Within DFT (r2SCAN), Ru34AlO2 [P-3m1] is found to have a theoretical density of 11.96 g/cm³, an energy above the lowest-energy combination of other phases of 24 meV atom⁻¹, an atomization energy per atom of 6.26 eV/atom and a DOS(EF) of 0.72 per eV per atom.
Within DFT (r2SCAN), MnOs [Pm3̄m] (remark: the magnetic order is undecided) is found to have a largest local moment of 3.26 μB, a magnetic polarization J of 1.31 T and a magnitude of the spin polarization at the Fermi level of 81 %.